Simulation summary

Th8In in I4/mmm, tetragonal / r2SCAN meta-GGA / electronic density of states at the Fermi level N(E_F) 1.33 per eV per atom
BaCdGeS4 in Fdd2, orthorhombic / r2SCAN+rVV10 / average atomic basin volume of barium from Bader analysis 26.7 Å³ / average atomic basin volume of cadmium from Bader analysis 20.1 Å³ / average atomic basin volume of germanium from Bader analysis 12.7 Å³ / average atomic basin volume of sulfur from Bader analysis 30.7 Å³
H2I3 in Fdd2, orthorhombic / HSE06 hybrid DFT / theoretical E_gap with SO coupling 0.00 eV
La6GeAs2S3 in C2/m, monoclinic / r2SCAN+rVV10 / occupied S 3p band center relative to the Fermi level -4.31 eV
delafossite PrCuO2 / HSE06 hybrid DFT (remark: 4f levels left out) / theoretical energy band gap 3.72 eV
Cu2GaAlO4 in P-3m1, trigonal / r2SCAN meta-GGA / E(VB) − E(VB−1) 0.00 eV
SrRuP in P4/nmm / r2SCAN+rVV10 / interband contribution to ε_2 at 0.5 eV 9.1 / interband contribution to ε_2 at 0.75 eV 15 / interband contribution to ε_2 at 1 eV 24 / interband contribution to ε_2 at 1.25 eV 22 / interband contribution to ε_2 at 1.5 eV 13 / interband contribution to ε_2 at 2 eV 12
PuCu6Al6 in Immm / r2SCAN meta-GGA / Pu 6d projected DOS at the Fermi level (states/eV per Pu atom) 0.45 / Pu 5f projected DOS at the Fermi level (states/eV per Pu atom) 1.57 / Cu 3d projected DOS at the Fermi level (states/eV per Cu atom) 0.084 / Al 3p projected DOS at the Fermi level (states/eV per Al atom) 0.24